DFT results

crystal & space group & case & functional & remark & result \\
\hline
Ba2TcH7 & Cm & - & PBEsol & - & density 4.588 g/cm³; mean distance to the nearest neighbour 1.883 Å; lattice constant a 7.921 Å; lattice constant b 8.575 Å; lattice constant c 5.658 Å; β of the conventional cell 134.4 ° \\
CaMgFe4O6 & C2/m & - & PBEsol & - & net moment 1.33 μB/atom \\
ordered CrAl0.5Ga0.5S3 & Cm & - & r2SCAN+rVV10 & - & density 3.382 g/cm³; mean distance to the nearest neighbour 2.276 Å; lattice constant a 18.36 Å; lattice constant b 3.597 Å; lattice constant c 5.845 Å; β of the conventional cell 90.59 ° \\
La2PtCuGe2 & P-6m2 & - & LAK & - & volume 23.6 Å³/atom \\
Pb3Si5Ge8 & R3m & - & PBEsol & - & energy of formation 0.20 eV/atom \\
cubic ZnTe & - & sheared by +4.5% between the [110] and [001] axes & PBEsol & - & lowest optical phonon at the zone centre (negative if imaginary) 178.0 cm⁻¹ \\
ordered Ge1.5Si1.5C & R3m & - & r2SCAN & - & energy of formation 0.44 eV/atom \\
ordered GeTe0.75Se0.25 & R3m & - & LDA & - & bulk modulus 49 GPa \\
ordered K1.5Li0.5O & Ibam & - & PBEsol & - & mean electron mass 0.41 m_e \\
TaPdZn2 & P4/mmm & - & r2SCAN+SOC & - & energy of formation -0.25 eV/atom \\
IrSnTe & P2_1/c & biaxially strained by -4.5% in the (001) plane & HSE06 & - & computed band gap 0.40 eV \\
Mn3Ni & Pm-3m & - & r2SCAN & doubtful & density of states within about 0.2 eV of the Fermi level 1.222 states/eV per atom; mean Fermi velocity 2.920 10⁵ m/s \\